Computed values

Task: estimate the DFT-LDA result for monoclinic (P21/c) ZrO2 with Al on 6.25% and Y on 6.25% of cation sites and compensating vacancies on 3.12% of O sites (relaxed lattice parameters and positions (zero stress), one Zr28Al2Y2O62 SQS, no configurational averaging).
Answer: average clamped static dielectric constant 18.8, smallest principal component of the clamped static dielectric tensor 16.2, intermediate principal clamped static permittivity ε^S 19.6 and largest principal static ε_r at constant strain 20.5